Calculated properties

According to vdW-DF-C09, V_Ba (q = 0) (site 2 of 2) in Ba8AgAs5 in No. 82 (28 atoms per supercell, pure elements as reference) (remark: doubtful: it includes the strain energy of another functional's geometry) has a defect formation energy of 2.9 eV.

At the PET-OMat-S (machine-learned potential) level, H_i (q = 0) in Zr7C2N5 in No. 12 (42 atoms per supercell, pure elements as reference) shows a defect formation energy of 1.0 eV.

According to OFR2, a neutral Ti-on-In antisite in Ti4InSnC2 in P-6m2 (32-atom cell, from the pure elements) (remark: doubtful: it includes the strain energy of another functional's geometry) has a defect formation energy of 1.4 eV.

According to optB88-vdW, a neutral In-on-As antisite (site 2 of 2) in In6N3PAs2 in Cm (36-atom cell, from the pure elements) (remark: doubtful: it includes the strain energy of another functional's geometry) has a defect formation energy of 1.9 eV.

At the SCAN level, V_Pt (q = 0) (site 1 of 2) in ordered Hf0.5Ti0.5PtSe4 in No. 10 (24 atoms per supercell, pure elements as reference) (remark: doubtful: it includes the strain energy of another functional's geometry) shows a defect formation energy of 3.9 eV.

At the r2SCAN+SOC level, a neutral Te vacancy in NiTeS2 in R-3m (28-atom cell, from the pure elements) shows a defect formation energy of -0.7 eV.

According to r2SCAN+rVV10, In_P (q = 0) (site 5 of 5) in ordered In0.25Al0.75P0.625As0.375 in No. 156 (48 atoms per supercell, pure elements as reference) has a defect formation energy of 4.1 eV.

According to r2SCAN+rVV10, a neutral Sr interstitial in SrCa2YSe4 in P2/m (32-atom cell, from the pure elements) has a defect formation energy of 4.4 eV.

According to r2SCAN+D4, F_i (q = 0) in BaLa2S4 in No. 63 (28 atoms per supercell, pure elements as reference) has a defect formation energy of -2.2 eV.

At the N12 level, a neutral N interstitial in La2Ag3Cu2 in C2/m (28-atom cell, from the pure elements) (remark: doubtful: it includes the strain energy of another functional's geometry) shows a defect formation energy of -0.9 eV.

At the PET-OMat-S (machine-learned potential) level, V_Fe (q = 0) (site 1 of 2) in YFe6Ga6 in No. 71 (26 atoms per supercell, pure elements as reference) shows a defect formation energy of 1.7 eV.

According to DFT-HSE06, a neutral Mo vacancy (site 4 of 5) in TaMo7N8 in Cm (32-atom cell, from the pure elements) (remark: doubtful: it includes the strain energy of another functional's geometry) has a defect formation energy of 1.7 eV.

According to optB88-vdW, V_Ag (q = 0) in La3RhAg2In3 in No. 157 (27 atoms per supercell, pure elements as reference) (remark: doubtful: it includes the strain energy of another functional's geometry) has a defect formation energy of 0.9 eV.

At the PET-MAD-S 1.6 (machine-learned potential) level, V_C (q = 0) (next to 2 Ta and 4 Zr) in Zr2Ta2WC5 in No. 12 (30 atoms per supercell, pure elements as reference) shows a defect formation energy of 1.1 eV.

According to DFT-HSE06, V_Al (q = 0) in CaAu2GaAl in No. 129 (30 atoms per supercell, pure elements as reference) (remark: doubtful: it includes the strain energy of another functional's geometry) has a defect formation energy of 1.7 eV.

According to DFT-PBEsol, a neutral Ag vacancy in Pd7Ag in Fm-3m (32-atom cell, Ag-rich) (remark: doubtful) has a defect formation energy of 1.3 eV.